DFT results

Q: What does r2SCAN-D4//ωB97X-D3(BJ) give for the gas-phase dissociative ionization e⁻ + TaF5(OMe2) → TaF5⁺ + Me2O + 2 e⁻ (remark: not checked against measurements)?
A: The thermochemical threshold E_th(0 K) is 14.40 eV.

Q: What does ωB97M-V//ωB97X-D3(BJ) give for the gas-phase dissociative electron attachment e⁻ + OsMe2 → OsMe⁻ + CH3 (remark: not checked against measurements; a ground state's spin is unsure)?
A: The thermochemical threshold E_th(0 K) is 1.75 eV.

Q: What does r2SCAN-D4//ωB97X-D3(BJ) give for the HfClBr + Cl⁻ channel of DEA to gaseous HfCl2Br (remark: not checked against measurements)?
A: The thermochemical threshold E_th(0 K) is 1.84 eV.

Task: estimate the ωB97M-V//ωB97X-D3(BJ) result for the gas-phase dissociative electron attachment e⁻ + GaH2Me → GaHMe⁻ + H (remark: not checked against measurements).
Answer: thermochemical threshold E_th(0 K) 2.38 eV

Q: What does B2GP-PLYP-D3(BJ)//ωB97X-D3(BJ) give for the dipolar dissociation (DD) channel e⁻ + IrO(OH)2 → [OH]⁻ + [IrO(OH)]⁺ + e⁻ (gas phase) (remark: not checked against measurements)?
A: The thermochemical threshold E_th(0 K) is 10.78 eV.

Q: What does PBE0-D3(BJ)//ωB97X-D3(BJ) give for the gas-phase dissociative electron attachment e⁻ + TiCl(OEt) → Ti(OEt) + Cl⁻ (remark: not checked against measurements; a ground state's spin is unsure)?
A: The thermochemical threshold E_th(0 K) is 1.70 eV.

Q: What does ωB97M-V//ωB97X-D3(BJ) give for H atom loss on electron ionization of gaseous PH(CF3) leaving a rearranged P(CF3)⁺ cation and 2 free electrons (remark: not checked against measurements)?
A: The thermochemical threshold E_th(0 K) is 11.29 eV.

Task: estimate the B2GP-PLYP-D3(BJ)//ωB97X-D3(BJ) result for the gas-phase dissociative ionization e⁻ + SiH2(OtBu) → SiH2⁺ + OtBu + 2 e⁻ (remark: not checked against measurements).
Answer: thermochemical threshold E_th(0 K) 12.79 eV

Task: estimate the ωB97M-V//ωB97X-D3(BJ) result for the H⁻ + CFI2⁺ ion-pair channel of gas-phase CHFI2 under electron impact (remark: not checked against measurements).
Answer: thermochemical threshold E_th(0 K) 10.92 eV

Task: estimate the PBE0-D3(BJ)//ωB97X-D3(BJ) result for the IrH + Cl⁻ channel of DEA to gaseous IrHCl (remark: not checked against measurements).
Answer: thermochemical threshold E_th(0 K) -0.14 eV

Task: estimate the CCSD(T)//ωB97X-D3(BJ) result for the gas-phase dissociative electron attachment e⁻ + ZnMe(nPr) → Zn(nPr) + CH3⁻ (remark: not checked against measurements).
Answer: thermochemical threshold E_th(0 K) 3.09 eV

Q: What does ωB97M-V//ωB97X-D3(BJ) give for the SiBrI2 + H⁻ channel of DEA to gaseous SiHBrI2 (remark: not checked against measurements)?
A: The thermochemical threshold E_th(0 K) is 2.85 eV.

Q: What does PBE0-D3(BJ)//ωB97X-D3(BJ) give for the gas-phase ion-pair formation e⁻ + GaMe(NH3) → Ga(NH3)⁺ + CH3⁻ + e⁻ (remark: not checked against measurements)?
A: The thermochemical threshold E_th(0 K) is 7.63 eV.

Task: estimate the PBE0-D3(BJ)//ωB97X-D3(BJ) result for the gas-phase electron-impact dissociative ionization IrCl(NH2) + e⁻ → Cl⁺ + Ir(NH2) + 2e⁻ (remark: not checked against measurements; a ground state's spin is unsure).
Answer: thermochemical threshold E_th(0 K) 16.89 eV

Task: estimate the r2SCAN-D4//ωB97X-D3(BJ) result for the gas-phase dissociative ionization e⁻ + ZnCpMe → ZnMe + Cp⁺ + 2 e⁻ (remark: not checked against measurements).
Answer: thermochemical threshold E_th(0 K) 11.12 eV

Task: estimate the r2SCAN-D4//ωB97X-D3(BJ) result for the gas-phase dissociative electron attachment e⁻ + HtBu-amd → (CH3)3CNHC(CH2)NC(CH3)3 + H⁻ (parent molecule: N,N'-di-tert-butylacetamidine) (remark: not checked against measurements).
Answer: thermochemical threshold E_th(0 K) 3.17 eV

Task: estimate the r2SCAN-D4//ωB97X-D3(BJ) result for the gas-phase dissociative ionization e⁻ + CF2=CFCH=CH2 → C2F3 + C2H3⁺ + 2 e⁻ (parent molecule: 1,1,2-trifluoro-1,3-butadiene).
Answer: thermochemical threshold E_th(0 K) 13.82 eV

Task: estimate the ωB97M-V//ωB97X-D3(BJ) result for the gas-phase dissociative ionization e⁻ + Si(nPr)Cl2 → Si(nPr)Cl⁺ + Cl + 2 e⁻ (remark: not checked against measurements).
Answer: thermochemical threshold E_th(0 K) 11.47 eV

Task: estimate the r2SCAN-D4//ωB97X-D3(BJ) result for the gas-phase dissociative ionization e⁻ + Ni(dmamp)2 → Ni(dmamp) + dmamp⁺ (rearranged) + 2 e⁻ (dmamp: 1-dimethylamino-2-methyl-2-propoxo) (remark: not checked against measurements).
Answer: thermochemical threshold E_th(0 K) 9.55 eV

Q: What does B2GP-PLYP-D3(BJ)//ωB97X-D3(BJ) give for the H⁻ + WHF2⁺ ion-pair channel of gas-phase WH2F2 under electron impact (remark: not checked against measurements; a ground state's spin is unsure)?
A: The thermochemical threshold E_th(0 K) is 10.56 eV.

Q: What does ωB97M-V//ωB97X-D3(BJ) give for the gas-phase ion-pair formation e⁻ + SnMe3(OPh) → SnMe3⁺ + OPh⁻ + e⁻ (remark: not checked against measurements)?
A: The thermochemical threshold E_th(0 K) is 7.05 eV.

Q: What does ωB97M-V//ωB97X-D3(BJ) give for the gas-phase dissociative electron attachment e⁻ + HfCp2Cl2 → HfCp2Cl + Cl⁻ (remark: not checked against measurements)?
A: The thermochemical threshold E_th(0 K) is 1.08 eV.

Q: What does B2GP-PLYP-D3(BJ)//ωB97X-D3(BJ) give for the GeH2Cl + F⁻ channel of DEA to gaseous GeH2FCl (remark: not checked against measurements)?
A: The thermochemical threshold E_th(0 K) is 2.03 eV.

Q: What does PBE0-D3(BJ)//ωB97X-D3(BJ) give for Cl atom loss on electron ionization of gaseous TeO2Cl2 leaving a rearranged TeO2Cl⁺ cation and 2 free electrons (remark: not checked against measurements)?
A: The thermochemical threshold E_th(0 K) is 11.78 eV.

Q: What does ωB97M-V//ωB97X-D3(BJ) give for dissociative electron attachment to gas-phase TaH yielding H⁻ and Ta (remark: not checked against measurements; a ground state's spin is unsure; an atom's spin-orbit lowering may be too small)?
A: The thermochemical threshold E_th(0 K) is 1.57 eV.

Task: estimate the B2GP-PLYP-D3(BJ)//ωB97X-D3(BJ) result for Cl atom loss on electron ionization of gaseous CH2(SiCl3)2 leaving a rearranged SiCl3CH2SiCl2⁺ cation and 2 free electrons (parent molecule: bis(trichlorosilyl)methane) (remark: not checked against measurements).
Answer: thermochemical threshold E_th(0 K) 11.39 eV

Task: estimate the r2SCAN-D4//ωB97X-D3(BJ) result for the gas-phase dissociative ionization e⁻ + Rh(EtCp)(CO) → Rh(EtCp)⁺ + CO + 2 e⁻ (remark: not checked against measurements; a ground state's spin is unsure).
Answer: thermochemical threshold E_th(0 K) 8.60 eV

Task: estimate the ωB97M-V//ωB97X-D3(BJ) result for the gas-phase electron-impact dissociative ionization CuCl(OH) + e⁻ → Cl⁺ + Cu(OH) + 2e⁻ (remark: not checked against measurements; the double hybrid and the other functionals disagree).
Answer: thermochemical threshold E_th(0 K) 16.09 eV

Q: What does B2GP-PLYP-D3(BJ)//ωB97X-D3(BJ) give for the gas-phase dissociative ionization e⁻ + WCl5(NHMe2) → WCl4(NHMe2)⁺ + Cl + 2 e⁻ (remark: not checked against measurements)?
A: The thermochemical threshold E_th(0 K) is 10.13 eV.

Q: What does r2SCAN-D4//ωB97X-D3(BJ) give for the gas-phase dissociative ionization e⁻ + HfCl4(OMe2) → HfCl4⁺ + Me2O + 2 e⁻ (remark: not checked against measurements)?
A: The thermochemical threshold E_th(0 K) is 11.91 eV.

Q: What does ωB97M-V//ωB97X-D3(BJ) give for the gas-phase electron-impact dissociative ionization e + IrBr2 → IrBr⁺ + Br + 2e (remark: not checked against measurements)?
A: The thermochemical threshold E_th(0 K) is 12.17 eV.

Task: estimate the ωB97M-V//ωB97X-D3(BJ) result for the gas-phase dissociative electron attachment e⁻ + Zr(OMe)4 → Zr(OMe)3⁻ + OCH3 (remark: not checked against measurements).
Answer: thermochemical threshold E_th(0 K) 4.56 eV